{"formula": "ZnMe2 adsorbed on bare Ir(111)", "case": "coverage 0.98 per nm², reacted: split into ZnCH3 (on Ir) and CH3 (on Ir), 1 Zn-C bond opened", "xc": "r²SCAN+rVV10", "shortest bond from adsorbate Zn to surface Ir [Å]": 2.59, "shortest bond from adsorbate C to surface Ir [Å]": 2.11}